Simulation summary

Task: estimate the r2SCAN+rVV10 result for the reaction GeH2C4H9* → GeH3* + CH2C(CH3)2(g) (β-hydride elimination; the group's β H atom goes to the Ge atom that bore the alkyl) at the two atoms of one dimer (Ge-GeH2C4H9 and Ge-H) on otherwise H-covered Si(001)-2×1, with its top layer of Ge (simulation cell of area 2.36 nm²).
Answer: newly formed H–Ge bond distance in the final state 1.53 angstrom